Simulation summary

Cd4 Mg2 Se3 Te3 (P3m1, trigonal)
functional: DFT-PBEsol
cell length a: 4.429 Å
cell length c: 21.66 Å
calculated density: 5.046 g/cc
avg. NN distance rNN: 2.674 Å

Se1 Te1 Zn2 (P3m1, trigonal)
functional: PET-OMat-S (machine-learned potential)
remark: without LO-TO splitting
highest-frequency Γ mode without LO–TO splitting: 196 1/cm

Hf1 N3 Nb1 Zr1 (P3m1, trigonal)
functional: PET-OMat-S (machine-learned potential)
incompressibility: 255 GPa

Cu1 Li1 S1 (P6_3/mmc, hexagonal), (0001) biaxial strain, ε = +2%
functional: DFT-HSE06
calculated energy band gap: 1.64 eV
expt.: Cu1 Li1 S1 (phase not stated): optical gap 2.5 eV (forbidden direct transition assumed, sputtered film, optical transmission and reflection)